Computed values

According to r2SCAN, BaGe2 (Pnma) (at 600 K) has a lattice thermal conductivity (k_L) of 0.56 W m-1 K-1, a κ_L (isotopically pure) of 0.57 W m-1 K-1, a phonon thermal conductivity κ_ph in grains of size 100 nm of 0.50 W m-1 K-1, a thermal diffusivity of the lattice of 0.42 mm²/s, a C_V of 1.34 MJ/(m³ K) and a heat-capacity-weighted anharmonic phonon linewidth as a percentage of frequency of 5.8.
According to r2SCAN+U, orthorhombic perovskite TiNdO3 (calculated at 600 K) has a lattice thermal conductivity κ_L in the a direction of 2.9 W m-1 K-1, a LTC along the b-axis of 3.3 W m-1 K-1 and a lattice thermal conductivity along the c axis of 3.3 W m-1 K-1.